{"compound": "α-cristobalite SiO2(101) with a single-silanol surface concentration of 4.9 × 10¹⁴ cm⁻²", "system": "reaction O-AlMe2* + tBuOH → O-AlMe(OtBu)* + CH4 (co-reactant's ligand exchange; following O-H* + AlMe3 → O-AlMe2* + CH4; the grafted Al is bonded to one O and one OH of the surface), cell area 1.63 nm²", "method": "RPBE//r2SCAN+rVV10", "remark": "not checked against measurements", "binding energy of the reactant to the surface (negative if bound) [eV]": -0.29, "ΔE from infinitely separated reactants to infinitely separated products [eV]": -1.00, "reaction energy from separated reactants to separated products at the most favorable site found [eV]": -1.47, "net energy change for adsorption plus surface reaction, starting from separated reactants and excluding product desorption [eV]": -0.84, "desorption energy of the gaseous byproduct [eV]": -0.16}
{"compound": "adsorbed CH3CCHCCH2 → adsorbed CH2CCHCCH2 + adsorbed H on η2-CuAl(001) with Al/Cu termination, lattice axes labelled so that b < c < a", "method": "optB88-vdW//rev-vdW-DF2", "remark": "the same calculation in rev-vdW-DF2 missed its lab check", "reaction barrier measured from the adsorbed reactant [eV]": 1.20}
{"compound": "antipolar Pbca phase of HfO2 with Na substituted on 6.25% of the cation sites and 4.69% of the O sites vacant for charge compensation", "system": "zero external stress, random alloy modelled by one Hf30Na2O61 SQS", "method": "DFT-r2SCAN", "remark": "not checked against measurements", "energy difference from the polar Pca2_1 phase, E − E(Pca2_1) [meV per formula unit]": -12.7}
{"compound": "aqueous-phase Si-Si bond-breaking reaction of OH⁻ with Si(OSiH3)(SiH3)2-SiH3 (a model compound for silicon underneath its native oxide layer)", "system": "extra explicit waters: 3, etchant: 1 M, mechanism: associative", "method": "r2SCAN-D4/SMD//B3LYP-D4", "remark": "this method missed its lab check; the change with temperature is unreliable", "log10 of the Eyring rate constant per bond (s⁻¹) at 80 °C and 1 M etchant": 7.0}
{"compound": "Ti2N", "space_group": "P42/mnm", "system": "B at an interstitial site, p(B2H6) = p(H2) = 1 bar, assuming no compound formation", "method": "PBEsol on rescaled r2SCAN geometries", "remark": "not checked against measurements; beyond the dilute limit, so only a formal value", "log10 of the boron solubility (atoms per host atom) at 100 °C": -0.8, "log10 of the boron solubility (atoms per host atom) at 400 °C": 1.8, "log10 of the boron solubility (atoms per host atom) at 800 °C": 3.2}
{"compound": "adsorbate-free wurtzite-structure ZnO(10-10)", "system": "ordered monolayer of the amine C4H11N (R-NH2 → RNH2*, R = butyl), 3-molecule cell, 4.47 molecules/nm²", "method": "rev-vdW-DF2", "remark": "this kind of calculation missed its lab check", "d_SAM (top uncoated-surface atom to top adsorbate atom, excl. H) [angstrom]": 5.2}
{"compound": "reaction CH3CH2I* → CH2CH2I* + H* on Ru(0001) precovered with 2.9 TMM per nm²", "system": "1.02 nm² cell, tmm: trimethylenemethane", "method": "optB88-vdW//rev-vdW-DF2", "remark": "the same calculation in rev-vdW-DF2 missed its lab check on clean surfaces' barriers; an adsorbed state may be short-lived; further bonds break past the saddle", "reverse reaction barrier with respect to separately adsorbed products [eV]": 0.28}
{"compound": "SiClF3* → SiF3* + Cl* on F-precovered, Si-terminated tetragonal WSi2(112) (9.6 F/nm²)", "system": "supercell area of 1.24 nm²", "method": "harmonic transition-state theory on rev-vdW-DF2", "remark": "this method missed its lab check on clean surfaces' barriers; the surface itself rearranges; the layer rearranges into a higher form than its reference, and a lower one may exist; an adsorbed state may be short-lived; the barrier may be too high, as the path starts above the reactants' lowest state; may include a further rebuilding of the surface", "log₁₀(k_−1/s⁻¹), reverse step, per site with θ = 1 for each reacting adsorbate, T = 300 °C": -4.2}
{"compound": "splitting of surface-bound HI into hydrogen and iodine adatoms on the (111) face of rhodium precovered with 7.0 chlorine atoms per square nanometer", "system": "supercell area of 1.01 nm²", "method": "rev-vdW-DF2", "remark": "not checked against measurements; an adsorbed state may be short-lived", "reaction energy with each species adsorbed separately [eV]": -0.91}
{"compound": "a parallel bilayer of WSi2N4 in AbBcBbA BcCaCcB stacking", "system": "at -2% biaxial strain, sites lettered from the bottom, anions in capitals", "method": "rev-vdW-DF2", "remark": "not checked against measurements", "interlayer distance between facing atomic planes [angstrom]": 3.000, "potential step (top vacuum minus bottom vacuum) [mV]": 110.6, "rigid-layer shear (C) mode frequency [cm-1]": 13.9, "ω_LBM (rigid layers) [cm-1]": 27.1, "ΔV (electrostatic potential averaged over atomic sites, top layer − bottom layer) [mV]": 107.7}
{"compound": "ZrN", "space_group": "Fm-3m", "system": "under a constant hydrostatic pressure of 8 GPa, in tension along [100], other stresses relaxed, stress and strain counted from the hydrostatic state", "method": "DFT-r2SCAN", "remark": "past the first instability in r2SCAN", "minimum phonon frequency over q-points commensurate with a small supercell at a tensile strain of 10% (excluding acoustic modes at Γ, imaginary given as negative) [THz]": -1.78, "minimum phonon frequency over q-points commensurate with a small supercell at a tensile strain of 12.5% (excluding acoustic modes at Γ, imaginary given as negative) [THz]": -7.17}
{"compound": "rhombohedral LaAlO3", "space_group": "R-3c", "system": "Ga diffusing interstitially, path: the lowest for long-range travel along one line, charge +3", "method": "DFT-PBEsol", "remark": "not checked against measurements", "migration barrier [eV]": 0.53}
{"compound": "V2AlC", "space_group": "P63/mmc", "system": "substitutional Re on the Al site", "method": "RPBE on r2SCAN geometries", "remark": "not checked against measurements", "dissolution energy of Re with elemental bulk Re and Al as reference states [eV]": 0.97}
{"compound": "single Co adatom on Cu(111) with Pd in a quarter of its top layer", "method": "transition-state theory on PBEsol with r2SCAN+rVV10's prefactor", "remark": "not checked against measurements; the added element's arrangement is assumed; only a scale, as the barrier is under 3 kT", "jump rate per path along the easiest diffusion direction at 400 °C [s⁻¹]": 1.2e+11}
{"compound": "cubic GaAs", "system": "N at an interstitial site, charge -1, Cs symmetry, local vibrational mode: the 3rd highest of 3, mostly of atoms other than the defect's N", "method": "DFT-r2SCAN", "remark": "may lie within the host's longitudinal optical band", "mode KE fraction on one Ga (1.85 Å from defect N)": 0.36, "mode KE fraction on one Ga (1.90 Å from defect N)": 0.26, "squared amplitude of the normalised mass-weighted eigenvector on one As atom at a distance of 1.84 Å from the defect N": 0.17}
{"compound": "alpha-phase Al2O3 with a clean exposed (1-102) plane", "system": "ordered monolayer of the alcohol C10H5F17O (R-OH → RO* + H*, R = 1H,1H,2H,2H-perfluorodecyl, H* on a surface anion), 3-molecule cell, 3.08 molecules/nm²", "method": "rev-vdW-DF2", "remark": "this kind of calculation missed its lab check; such tilts were far too large", "average inclination of the tails to the substrate normal [degrees]": 43}
{"compound": "the reaction SiH2Cl2* → SiH2Cl* + Cl* on Co/Si-terminated CoSi(100) precovered with 1.9 (Cp) per nm²", "system": "1.56 nm² cell", "method": "rev-vdW-DF2", "remark": "not checked against measurements", "reaction energy with each species adsorbed separately [eV]": -0.07}
{"compound": "aqueous conversion of [Ni(C2H4NO2)3]⁻ (octahedral, triplet, ligand bound by 3 amine N and 3 carboxyl O) to [Ni(C2H4NO2)3(H2O)]⁻ (octahedral, triplet, ligand bound by 3 amine N and 2 carboxyl O)", "system": "balanced by liquid water; ligand, in any protonation state: glycinate", "method": "PBE0-D3(BJ)/SMD//B3LYP-D4 with no outer waters", "remark": "not checked against measurements", "standard-state Gibbs free energy change (25 °C) [kJ mol⁻¹]": 22.5}
{"compound": "zircon (ZrSiO4)", "system": "substitutional P on the Si site, 0 charge state, S = 1/2, symmetry close to Cs", "method": "r2SCAN on HSE06 geometries", "remark": "this charge is never the stable one", "spin population summed over all O atoms [electrons]": 0.19, "spin population summed over all P atoms [electrons]": 0.01, "spin population summed over all Si atoms [electrons]": 0.02, "spin population summed over all Zr atoms [electrons]": 0.78}
{"compound": "HfO2", "space_group": "Pca21", "system": "defect pair of substitutional Ta on the Hf site and substitutional Zr on the Hf site, charge state 0, total spin 1/2, approximate point group C1", "method": "r2SCAN on HSE06 geometries", "remark": "the electron may be partly the host's own", "spin population summed over all Hf atoms [electrons]": 0.07, "spin population summed over all O atoms [electrons]": 0.23, "spin population summed over all Ta atoms [electrons]": 0.66, "spin population summed over all Zr atoms [electrons]": 0.03}
{"compound": "clean GaN(0001) surface with gallium adatoms in a (2×2) arrangement", "system": "reaction AsH3(g) → AsH2* + H* (dissociative adsorption; AsH2 goes to the Ga rest atom and H to the Ga adatom) at an adatom and the nearest rest atom (bare Ga and bare Ga), 1.05 nm² supercell", "method": "rev-vdW-DF2//r2SCAN+rVV10", "remark": "r2SCAN+rVV10 missed its lab check on barriers", "activation energy from the adsorbed state [eV]": 0.52, "energy of the transition state above the separated reactants [eV]": -0.34, "backward reaction barrier [eV]": 1.26}
{"compound": "reaction Ni(CH2CHCH2)(Cp)* → Ni(CH2CHCH2)* + (Cp)* on Si-terminated NiSi2(111) precovered with 5.2 CH3 per nm²", "system": "supercell area of 1.15 nm²", "method": "harmonic transition-state theory on RPBE//rev-vdW-DF2", "remark": "DFT didn't follow the whole path; may be too fast, as any rise to the separated fragments isn't counted; the reactant is unbound in this method, so this means little", "log10(k_1/s⁻¹), forward step, T = 200 °C": 9.0, "log10(k_1/s⁻¹), forward step, T = 300 °C": 9.9, "log10(k_1/s⁻¹), forward step, T = 400 °C": 10.5}
{"compound": "product complex for the gas-phase protonolysis reaction Ta(CH3O)5 + HCOOH → Ta(CH3O)4(HCOO) + CH3OH", "system": "multiplicity: singlet", "method": "ωB97X-D3(BJ)", "entropy change from the isolated reactants at 298 K and 1 bar [J/(mol K)]": -184.3, "net charge of the first reactant fragment from Hirshfeld population analysis [e]": 0.15}
{"compound": "Mg adatom on Fe(100)", "method": "transition-state theory on r2SCAN+rVV10 with RPBE's prefactor", "remark": "this method missed its lab check on barriers", "jump rate per path along the easiest diffusion direction at 25 °C [s⁻¹]": 2.2e+07, "jump rate per path along the easiest diffusion direction at 100 °C [s⁻¹]": 2.5e+08, "jump rate per path along the easiest diffusion direction at 250 °C [s⁻¹]": 3.8e+09, "jump rate per path along the easiest diffusion direction at 400 °C [s⁻¹]": 1.7e+10}
{"compound": "rutile SnO2", "space_group": "P42/mnm", "system": "Al on Sn's site next to Zn on Sn's site, in its lowest form at each charge", "method": "DD-r2SCAN", "remark": "not checked against measurements", "relaxation volume at charge -2, Fermi level at the top of the valence band [Å^3]": -4.5, "V_rel (q = -2, E_F = CBM) [Å^3]": -21.7}
{"compound": "amorphous Ga-Zn oxide (Ga:Zn = 5:1)", "system": "O atom (bonded to 2 Ga and 1 Zn; 3.82 Å from the defect) at an O vacancy holding two H (charge 0; as two H on metals; the missing O was bonded to 3 Ga; nearest metals Ga at 1.8 Å, Ga at 2.1 Å, Ga at 2.2 Å, Ga at 3.1 Å and Zn at 3.4 Å)", "method": "LAK on r2SCAN geometries", "remark": "such values missed their lab check; a learned potential made the glass", "C_Q (e²qQ/h) of ¹⁷O [MHz]": 5.33}
{"compound": "Si0.5Ge0.5(100) in which the dimer Si carries OH and the dimer Ge carries H, alternating sides along the row", "system": "band of the Ge-H stretch of GeH bonded to three Si (one mode per cell) at the reacting site before the step O-H* + MoO2Cl2 → O-MoO2Cl* + HCl, 1.2 nm² surface cell", "method": "DFT-PBEsol", "remark": "not checked against measurements; one random arrangement of the alloy", "infrared intensity per cell for polarization perpendicular to the surface [km/mol]": 33}
{"compound": "diamond-cubic Ge", "space_group": "Fd-3m", "system": "defect pair of Bi on a lattice site and Bi on a lattice site, at the measured lattice, charge 0, atom: Ge with 3 Ge at 2.42 to 2.48 Å and 1 Bi at 2.66 Å, 2.7 Å from the defect", "method": "HSE06 ΔSCF on r2SCAN geometries", "remark": "such values missed their lab check; one k-point can split like atoms by about 0.3 eV", "Ge 2p core-level binding energy shift from the defect-free crystal [eV]": -0.21}
{"compound": "the gas-phase protolysis Sn(CH3)(OH)3 + H2O → Sn(OH)4 + CH4", "method": "transition-state theory with Eckart tunneling on PW6B95-D3(BJ)//ωB97X-D3(BJ)", "remark": "the same calculation in ωB97M-V missed its lab check on rates", "log₁₀ of the rate coefficient in cm³ molecule⁻¹ s⁻¹ at 100 °C in the high-pressure limit": -32.3, "log₁₀ of the rate coefficient in cm³ molecule⁻¹ s⁻¹ at 200 °C in the high-pressure limit": -28.6, "log₁₀ of the rate coefficient in cm³ molecule⁻¹ s⁻¹ at 300 °C in the high-pressure limit": -26.1, "log₁₀ of the rate coefficient in cm³ molecule⁻¹ s⁻¹ at 400 °C in the high-pressure limit": -24.2}
{"compound": "α-Ga2O3", "space_group": "R-3c", "system": "substitutional S on the O site, neutral defects at 1e20 cm⁻³", "method": "HSE06 (partly with r2SCAN force constants) + T-matrix and Boltzmann transport", "remark": "the same calculation in r2SCAN missed its lab check", "average phonon-defect scattering rate at 1.5 THz due to the mass difference only [ns⁻¹]": 0.012, "average phonon-defect scattering rate at 2 THz due to the mass difference only [ns⁻¹]": 0.037, "average phonon-defect scattering rate at 3 THz due to the mass difference only [ns⁻¹]": 0.18, "average phonon-defect scattering rate at 4 THz due to the mass difference only [ns⁻¹]": 0.40, "average phonon-defect scattering rate at 6 THz due to the mass difference only [ns⁻¹]": 0.49, "average phonon-defect scattering rate at 8 THz due to the mass difference only [ns⁻¹]": 13}
{"compound": "R3m-structured InGaZnO4 with 4.9×10²⁰ F atoms per cubic centimeter in place of 1% of its O atoms", "system": "separate Ga and Zn layers, neutral dopants (periodic supercell), site neighbored by 1 Ga and 3 Zn, pristine r2SCAN lattice, site symmetry 3m, spin-orbit coupling excluded", "method": "LAK on r2SCAN geometries", "remark": "the same calculation in HSE06 missed its lab check; another form is close in energy, and other methods may prefer it", "Fermi level position above the VBM [eV]": 2.734, "upward shift of the absorption onset energy [eV]": 0.758, "optical effective mass of electrons m*_opt [m_0]": 0.360, "unscreened free-carrier plasma energy [eV]": 1.37}
{"compound": "reaction 2 WOCl4(g) + B2H6(g) → W(s) + WO2Cl2(g) + 2 BCl3(g) + 3 H2(g)", "method": "CCSD(T) with measured sublimation enthalpies", "298 K reaction enthalpy [eV]": -2.13}